Task: estimate the transition-state theory on optB88-vdW//r²SCAN+rVV10 result for the reaction O-[C4H12NSi]* + Hf(MeCp)2Me(OMe) → O-Hf(MeCp)2(OMe)* + [C4H12NSi]Me (Hf(MeCp)2Me(OMe) = methoxo(methyl)bis(methylcyclopentadienyl)hafnium) at a full inhibitor layer of bis(dimethylamino)dimethylsilane (bound by SiMe2(NMe2)2 + H* → SiC4H12N* + C2H7N; 2.1 per nm²) on amorphous SiO₂ surface bearing 4.1 OH groups per nm² (supercell area 1.45 nm², p_gas = 10 Pa) (remark: not checked against measurements; a higher saddle may lie on the way; an unconfirmed saddle; one patch of a glass that a learned potential made; the slab has a lower form; with estimated vibrations).
Answer: log10 of the net rate per site in s⁻¹, ignoring competing reactions (150 °C) -22.5, log10 of the net rate per site in s⁻¹, ignoring competing reactions (250 °C) -18.6 and log10 of the net rate per site in s⁻¹, ignoring competing reactions (350 °C) -15.9

Task: estimate the transition-state theory on optB88-vdW//r²SCAN+rVV10 result for the reaction O-H* + Hf(NEtMe)4 → O-Hf(NEtMe)3* + HNEtMe (Hf(NEtMe)4 = tetrakis(ethylmethylamido)hafnium) at a full inhibitor layer of acetylacetone (enol) (bound by Hacac + OH* → C5H7O2* + H2O; 3.3 per nm²), less one molecule per cell, on amorphous HfO2 with 6.7 OH per nm² (1.19 nm² cell, gas at 10 Pa) (remark: not checked against measurements; crowded by its periodic images; one patch of a glass that a learned potential made; with estimated vibrations).
Answer: log10 of the net rate per site in s⁻¹, ignoring competing reactions (150 °C) -15.2, log10 of the net rate per site in s⁻¹, ignoring competing reactions (250 °C) -13.9 and log10 of the net rate per site in s⁻¹, ignoring competing reactions (350 °C) -13.1

Task: estimate the transition-state theory on ωB97M-V//r²SCAN+rVV10 result for the reaction O-H* + SiCl4 → O-SiCl3* + HCl on amorphous Al₂O₃ surface bearing 7.2 OH groups per nm² (supercell area 1.11 nm², p_gas = 10 Pa) (remark: r2SCAN+rVV10 missed its lab check on sticking probabilities; a higher saddle may lie on the way; includes a surface proton's move; one patch of a glass that a learned potential made; other bonds change too; the slab has a lower form).
Answer: log10 of the net rate per site in s⁻¹, ignoring competing reactions (150 °C) 4.3, log10 of the net rate per site in s⁻¹, ignoring competing reactions (250 °C) 4.2, log10 of the net rate per site in s⁻¹, ignoring competing reactions (350 °C) 4.2 and log10 of the net rate per site in s⁻¹, ignoring competing reactions (450 °C) 3.9

Task: estimate the transition-state theory on rev-vdW-DF2//r²SCAN+rVV10 result for the reaction HfCp(OMe)3 → C8H13HfO3* + H* (by C-H scission; HfCp(OMe)3 = (cyclopentadienyl)trimethoxohafnium) at a full inhibitor layer of acetylacetone (enol) (bound by Hacac → C5H7O2* + ½ H2; 2.5 per nm²) on bare Ru(0001) (1.57 nm² cell, gas at 10 Pa) (remark: not checked against measurements; assumes that the H is carried off; the inhibitors move aside, over an unknown barrier; with estimated vibrations).
Answer: log10 of the net rate per site in s⁻¹, ignoring competing reactions (150 °C) -10.3, log10 of the net rate per site in s⁻¹, ignoring competing reactions (250 °C) -9.5 and log10 of the net rate per site in s⁻¹, ignoring competing reactions (350 °C) -9.0

Q: What does transition-state theory on r²SCAN+rVV10 give for the reaction [C6H17N2Si]* + Mo(cht)(CO)3 → [C6H17N2Si]Mo(cht)(CO)2* + CO (Mo(cht)(CO)3 = tricarbonyl(cycloheptatriene)molybdenum) at a full inhibitor layer of bis(dimethylamino)dimethylsilane (bound by SiMe2(NMe2)2 → SiC6H17N2* + ½ H2; 2.0 per nm²) on bare Mo(110) (1.54 nm² cell, gas at 10 Pa) (remark: not checked against measurements; an unconfirmed saddle; with estimated vibrations)?
A: The log10 of the net rate per site in s⁻¹, ignoring competing reactions (150 °C) is -16.5, the log10 of the net rate per site in s⁻¹, ignoring competing reactions (250 °C) is -14.1 and the log10 of the net rate per site in s⁻¹, ignoring competing reactions (350 °C) is -12.4.

Q: What does transition-state theory on r²SCAN+rVV10 give for the reaction [C2H3O2]* + MoO2(acac)2 → acac* + [C2H3O2]MoO2(acac) (MoO2(acac)2 = bis(acetylacetonato)dioxomolybdenum) at a full inhibitor layer of acetic acid (bound by AcOH + NH2* → C2H3O2* + NH3; 4.3 per nm²) on amorphous Si₃N₄ with surface densities of 4.3 NH₂ and 4.3 NH per nm² (supercell area 1.16 nm², p_gas = 10 Pa) (remark: not checked against measurements; a higher saddle may lie on the way; from a constrained structure, not a true saddle; its edge-sharing tetrahedra may be unusually reactive; one patch of a glass that a learned potential made; the slab has a lower form; with estimated vibrations)?
A: The log10 of the net rate per site in s⁻¹, ignoring competing reactions (150 °C) is -28.2, the log10 of the net rate per site in s⁻¹, ignoring competing reactions (250 °C) is -23.6 and the log10 of the net rate per site in s⁻¹, ignoring competing reactions (350 °C) is -20.5.

Q: What does transition-state theory on optB88-vdW//r²SCAN+rVV10 give for the reaction [C2H5S]* + Hf(NMe2)4 → NMe2* + [C2H5S]Hf(NMe2)3 (Hf(NMe2)4 = tetrakis(dimethylamido)hafnium) at a full inhibitor layer of ethanethiol (bound by EtSH → C2H5S* + ½ H2; 6.1 per nm²), less one molecule per cell, on clean Cu(111) (supercell area 1.48 nm², p_gas = 10 Pa) (remark: not checked against measurements; from a constrained structure, not a true saddle; with estimated vibrations)?
A: The log10 of the net rate per site in s⁻¹, ignoring competing reactions (150 °C) is -20.1, the log10 of the net rate per site in s⁻¹, ignoring competing reactions (250 °C) is -17.3 and the log10 of the net rate per site in s⁻¹, ignoring competing reactions (350 °C) is -15.3.

Task: estimate the transition-state theory on r²SCAN+rVV10 result for the reaction Hf(NMe2)4 → C8H23HfN4* + H* (by C-H scission; Hf(NMe2)4 = tetrakis(dimethylamido)hafnium) at a full inhibitor layer of 1,3-diisopropylimidazol-2-ylidene (bound by IiPr → C9H15N2* + ½ H2; 1.3 per nm²) on clean W(110) (supercell area 1.48 nm², p_gas = 10 Pa) (remark: not checked against measurements; assumes that the H is carried off; with estimated vibrations).
Answer: log10 of the net rate per site in s⁻¹, ignoring competing reactions (150 °C) 0.0, log10 of the net rate per site in s⁻¹, ignoring competing reactions (250 °C) -1.3 and log10 of the net rate per site in s⁻¹, ignoring competing reactions (350 °C) -2.1